With r2SCAN, we obtain for beta-MoSi₂ (+1.2% (101̄0) biaxial strain) an E_strain of 6.109 meV atom⁻¹ and an average in-plane stress (σxx + σyy)/2 (tensile > 0) of 6.007 GPa.
Calculations on Ge₅SnS₅Te (space group P3m1, No. 156) (-2.4% (0001) biaxial strain) with r²SCAN+rVV10 (remark: doubtful: it relaxed to a cell whose proportions differ from the given one's by over 8%) yield an E_strain of 0.424 meV atom⁻¹ and an average in-plane stress (σxx + σyy)/2 (tensile > 0) of -0.435 GPa.
Calculations on YZn₂Ge (space group P4/mmm, No. 123) (+1.6% (001) biaxial strain) with PET-OMAD-S (machine-learned potential) yield an E_strain of 4.584 meV atom⁻¹ and an average in-plane stress (σxx + σyy)/2 (tensile > 0) of 2.454 GPa.
With PET-OMat-S (machine-learned potential), we obtain for In₂AlBN₄ (space group I4̄, No. 82) (ε_[110] = -1%, uniaxial) an E_strain of 0.869 meV atom⁻¹ and a σ (uniaxial, tension positive) of -2.533 GPa.
With MACE-MPA-0 (machine-learned potential), we obtain for GdCuOSe (space group P4/nmm, No. 129) (+2.25% [100] uniaxial strain, lateral dimensions fixed) an E_strain of 3.927 meV atom⁻¹ and a σ (uniaxial, tension positive) of 3.167 GPa.
Calculations on Pt₄Pd₃Si (space group I4/mmm, No. 139) (under +2.25% shear between [110] and [001]) with PET-OMat-S (machine-learned potential) yield an E_strain of 1.490 meV atom⁻¹ and a tangential stress of 1.425 GPa.
Calculations on MgZn2Se3 (space group I-4m2) (-2% biaxial strain in the (001) plane) with optPBE-vdW yield an E_strain of 4.046 meV atom⁻¹ and an average in-plane stress (σxx + σyy)/2 (tensile > 0) of -1.283 GPa.
With MACE-MPA-0 (machine-learned potential), we obtain for Hf₃TiIn (space group Imm2, No. 44) (ε_[100] = +2%, uniaxial) an E_strain of 1.730 meV atom⁻¹ and a σ (uniaxial, tension positive) of 1.222 GPa.
Calculations on B₃P₂Sb (space group P3m1, No. 156) (+1.5% (0001) biaxial strain) with revTPSS yield an E_strain of 6.347 meV atom⁻¹ and an average in-plane stress (σxx + σyy)/2 (tensile > 0) of 4.874 GPa.
With PBEsol, we obtain for ScInAlN₃ (space group P3m1, No. 156) (+2% (0001) biaxial strain) an E_strain of 12.47 meV atom⁻¹ and an average in-plane stress (σxx + σyy)/2 (tensile > 0) of 9.124 GPa.
With Tersoff (force field), we obtain for hexagonal-diamond Ge (+2% [11̄00] uniaxial strain, lateral dimensions fixed) an E_strain of 4.313 meV atom⁻¹ and a σ (uniaxial, tension positive) of 3.011 GPa.
With LDA, we obtain for In2Al2SbAs3 (space group P-4m2) (-1.5% uniaxial strain along [001]) an E_strain of 0.981 meV atom⁻¹ and a σ (uniaxial, tension positive) of -0.784 GPa.
With rev-vdW-DF2, we obtain for ordered Sn₀.₆Ge₀.₄S₂ (space group P3̄m1, No. 164) (biaxially strained by -2.4% in the (0001) plane, cell otherwise fixed) an E_strain of 13.51 meV atom⁻¹ and an average in-plane stress (σxx + σyy)/2 (tensile > 0) of -4.375 GPa.
Calculations on WSi (space group P4/nmm, No. 129) (ε_[100] = +2%, uniaxial) with PET-OMAD-S (machine-learned potential) yield an E_strain of 3.489 meV atom⁻¹ and a σ (uniaxial, tension positive) of 4.049 GPa.
With LDA, we obtain for RbLi₂SbBr₆ (space group R3̄, No. 148) (biaxially strained by +1.6% in the (0001) plane, cell otherwise fixed) an E_strain of 2.050 meV atom⁻¹ and an average in-plane stress (σxx + σyy)/2 (tensile > 0) of 0.650 GPa.
Calculations on NbRh (space group P4/mmm, No. 123) (biaxially strained by +1.6% in the (100) plane, cell otherwise fixed) with SevenNet-l3i5 (machine-learned potential) yield an E_strain of 11.79 meV atom⁻¹ and an average in-plane stress (σxx + σyy)/2 (tensile > 0) of 6.981 GPa.
Calculations on InGaSe₂Te (space group Cm, No. 8) (-0.75% (001) biaxial strain) with r²SCAN+D3(BJ) yield an E_strain of 1.105 meV atom⁻¹ and an average in-plane stress (σxx + σyy)/2 (tensile > 0) of -0.855 GPa.
With r2SCAN, we obtain for MgCd₂Se₃ (space group Cmc2₁, No. 36) (+2% (001) biaxial strain) an E_strain of 5.641 meV atom⁻¹ and an average in-plane stress (σxx + σyy)/2 (tensile > 0) of 1.586 GPa.
With PET-OMat-S (machine-learned potential), we obtain for L12 PtNi₃ (space group Pm3̄m, No. 221) (biaxially strained by +2% in the (110) plane, cell otherwise fixed) an E_strain of 14.26 meV atom⁻¹ and an average in-plane stress (σxx + σyy)/2 (tensile > 0) of 8.956 GPa.
Calculations on ordered Ba₀.₅Ca₀.₅As (space group P6̄m2, No. 187) (ε_[11̄00] = +1%, uniaxial) with PBEsol yield an E_strain of 0.516 meV atom⁻¹ and a σ (uniaxial, tension positive) of 0.570 GPa.
With BEEF-vdW, we obtain for LaLiSTe (space group R3̄m, No. 166) (+1.5% (101̄0) biaxial strain) an E_strain of 2.309 meV atom⁻¹ and an average in-plane stress (σxx + σyy)/2 (tensile > 0) of 0.882 GPa.
With PBEsol+D3(BJ), we obtain for alpha-AgGaO₂ (under +3% shear between [112̄0] and [0001]) an E_strain of 0.437 meV atom⁻¹ and a tangential stress of 0.400 GPa.
Calculations on ordered ZnS₀.₇₅Te₀.₂₅ (space group R3m, No. 160) (ε_[0001] = -3%, uniaxial) with LDA yield an E_strain of 6.944 meV atom⁻¹ and a σ (uniaxial, tension positive) of -3.480 GPa.
With PBEsol, we obtain for Ag5Sn (space group P-62m) (-2% biaxial strain in the (0001) plane) (remark: doubtful) an E_strain of 9.217 meV atom⁻¹.